First-principles data

4H-SiC in P63mc, Pt on C's site, 4H polytype, quasi-cubic (k) C site, charge +2, no free-carrier scattering, 1e20 defects/cm³, 300 K, relaxation-time approximation by PBEsol (partly with r2SCAN force constants) + T-matrix and Boltzmann transport (remark: the same calculation in r2SCAN missed its lab check on dopants that give free carriers; the defect's scattering is probably a little low; from a small supercell, whose images affect the defect strongly) -> phonon frequency (below which 50% of the heat is carried) 5.5 THz, phonon mean free path (below which 50% of the heat is carried) 110 nm